| compound | case | method | remark | Rh 3d5/2 core-electron binding energy (CEBE) from EF on a scale anchored to one measured line [eV] | Rh 3d5/2 core-level shift with respect to the substrate line [eV] |
|---|---|---|---|---|---|
| pristine rhodium (111) substrate | surface Rh atom (bonded to 9 Rh, and to N of the adsorbate; 0.2 Å above the adsorbate-free surface's top heavy atom) beside intact adsorbed SiMe3(NMe2), areal coverage of 1.01 per square nanometer | PBEsol ΔSCF on r²SCAN+rVV10 geometries | its lab check passed, but had no case like this | 307.00 | -0.22 |